Compound; Symmetry; Case; Method; Remark; Result
MnKF3; P2_1/m; (100) facet, 8.8 Å film; PET-OMat-S (machine-learned potential); not the ground state; surface formation energy 0.45 J m-2
epsilon-FeSi-type NiSi; -; point defect Ga_Si, 6.25% Ga; DFT-PBEsol; -; DOS within ~0.4 eV of E_F 0.341 states/eV per atom
Ag2CaGeF8; Cmmm; neutral point defect Ge_Ag, 24-atom cell; N12; doubtful: the moment doesn't fit the electron count, so bands are partly filled on this k-mesh; "net spin magnetic moment per cell 0.505 Bohr magnetons; maximum local spin moment 0.163 Bohr magnetons"
Al2PAs; P-6m2; (11-20) facet, 7.3 Å film; DFT-HSE06; doubtful: this k-mesh is coarse for a metal; WF 5.90 eV